DFT results

Formula; Space group; System; Method; Remark; Result
MgO; Fm-3m; interstitial As, in the lowest form on its migration path; hybrid DFT (HSE06); not checked against measurements; "ΔV_rel (q = +3, EF = EV) 33.5 Å^3; relaxation volume in charge state +3 with the Fermi level at the conduction band minimum 64.5 Å^3"
cubic calcium fluoride; -; N interstitial; r2SCAN with HSE06 band edges; a lower state may be missing; "0–0 transition energy for hole capture starting from charge state -1 4.78 eV; relaxation energy for hole capture in charge state -1 1.52 eV; PL band width W(300 K) for hole capture by the -1 state 0.75 eV"
amorphous InGaZnO4; -; "O atom (neighbours In at 2.11 Å (which has 5 O), In at 2.12 Å (5 O), In at 2.13 Å (5 O); 2.77 Å from the defect) at an O vacancy holding one H (charge +1; as H on metal; the missing O was bonded to 1 In, 1 Ga and 1 Zn; nearest metals Ga at 2.0 Å, Zn at 2.0 Å, In at 2.5 Å, Zn at 3.2 Å and In at 3.4 Å)"; LAK ΔSCF on r2SCAN geometries; "not checked against measurements; a learned potential made the glass; without the cell's charged background, about 0.2 eV higher per unit of positive charge"; O 1s chemical shift in binding energy, referenced to the average of all O sites in the defect-free film 0.07 eV
cubic molybdenum; Im-3m; Rh solute substituting for Mo at the screw dislocation with Burgers vector 1/2⟨111⟩, dislocation with b = 1/2⟨111⟩ lying along ⟨111⟩, defect–image distance 8.1 Å along the line; DFT (PBEsol); -; "dNN(Rh) at the dislocation core 2.65 Å; Löwdin charge on Rh at the dislocation core 0.14 e; distance from the dislocation core center to the most stable site 1.6 Å; Voronoi excess volume of its most favourable core site before segregation 3.3 %"
N-doped monoclinic ZrO2 (P21/c) with N on 3.12% of anion sites and charge-compensating vacancies on 1.56% of O sites; -; in its most stable orientation for a coherent match to the (111) plane of the polar polymorph under -2% biaxial strain, Zr32O61N2 supercell; r2SCAN+rVV10; the monoclinic phase is strongly distorted; "average AIM (Bader) charge of Zr 2.67 e; average AIM (Bader) charge of N -1.70 e; average AIM (Bader) charge of O -1.35 e"
amorphous In-Ga-Zn oxide (In:Ga:Zn = 4:1:1); -; "Ga atom (bonded to 4 O; 3.10 Å from the defect) at interstitial H (charge +1; as a hydroxyl; nearest metals In at 2.5 Å, In at 2.6 Å, In at 2.8 Å, Ga at 3.1 Å and In at 3.1 Å)"; DFT (r2SCAN); "such values missed their lab check; a learned potential made the glass"; "⁷¹Ga quadrupole coupling C_Q (eQV_zz/h) 15.3 MHz; electric field gradient asymmetry parameter 0.28"
isolated system of two neutral argon atoms; -; lowest state found, head-on (180° c.m. scattering), c.m. energies; scalar-relativistic CCSD(T); "the same calculation in r2SCAN missed its lab check on noble gases' repulsion below 80 eV; less sure, as one determinant describes the pair poorly"; "distance of closest approach r0 at E = 100 eV 0.988 Å; distance of closest approach r0 at E = 3000 eV 0.2936 Å"
surface reaction CH3C(CH)OH_ads → CH3C(CH)O_ads + H_ads on single-crystal Cu(111); -; -; harmonic transition-state theory on RPBE//rev-vdW-DF2; -; "log₁₀ of the forward rate constant kf (s⁻¹) at 200 °C 4.7; log₁₀ of the forward rate constant kf (s⁻¹) at 300 °C 6.2; log₁₀ of the forward rate constant kf (s⁻¹) at 400 °C 7.2; lg(k_rev/s⁻¹) at 300 °C, site-normalised, unit coverages 6.0"
reaction HCl* → Cl* + H* on Ni/Si-terminated NiSi(111) precovered with 2.6 Si per nm²; -; supercell area of 1.16 nm²; harmonic transition-state theory on RPBE//rev-vdW-DF2; -; "log₁₀ of the forward rate constant kf (s⁻¹) at 200 °C 9.7; log₁₀ of the forward rate constant kf (s⁻¹) at 300 °C 10.0; log₁₀ of the forward rate constant kf (s⁻¹) at 400 °C 10.3; lg(k_rev/s⁻¹) at 300 °C, site-normalised, unit coverages 0.1; common logarithm of the reaction probability per molecule striking the surface from the gas at 300 °C -4.4"
PF3⁻ formation via the gas-phase ion-pair process Ni(PF3) + e → PF3⁻ + Ni⁺ + e; -; -; PBE0-D3(BJ)//ωB97X-D3(BJ); not checked against measurements; thermodynamic threshold energy at 0 K 9.13 eV
gas-phase reaction AlMeCl2(NMe3) → AlMeCl2 + NMe3; -; -; ωB97M(2)//PBE0-D3(BJ); this method missed its lab check; bond dissociation enthalpy, ΔH_298 158.2 kJ mol⁻¹
6.25 cat.% Gd + 3.12 cat.% Ge co-doped tetragonal ZrO2 (P42/nmc) with compensating O vacancies on 1.56% of O sites; -; zero pressure, one Zr29Gd2GeO63 SQS; r2SCAN+rVV10; this method missed its lab check; energy relative to the polar orthorhombic Pca2_1 phase -30.8 meV per formula unit
one K atom on free-standing monolayer 1H-MoS2 with a 21.8° tilt boundary of pentagons and heptagons, with S-S bonds; -; -; RPBE on r2SCAN+rVV10 geometries; "not checked against measurements; assumes that the spin changes freely"; through-sheet diffusion barrier from where the atom lands 7.19 eV
gaseous Au(PF3)Cl; -; from the crystal with space group Pnma, 4 formula units per primitive cell; rev-vdW-DF2; -; "net dipole moment 3.54 D; minimum harmonic wave number 68 cm-1; mean distance between bonded gold and chlorine atoms 2.238 Å; mean distance between bonded gold and phosphorus atoms 2.172 Å"
lone Ca atom on a substrate-free pristine hexagonal bilayer SiO2 membrane; -; at the saddle point for penetration through the sheet; r2SCAN+rVV10; -; "atom-to-midplane distance of the sheet 0.00 Å; Bader charge of Ca 1.08 e; atomic moment of calcium by Hirshfeld analysis 0.34 μB; total magnetization 0 μB; shortest Ca–O interatomic distance 2.87 Å; shortest Ca–Si interatomic distance 3.44 Å"
N2* -> 2 N* on Al-terminated Al3Ti(110); -; -; RPBE//rev-vdW-DF2; the reactant is unbound in this method, so this means little; reaction barrier measured from the adsorbed reactant 0.32 eV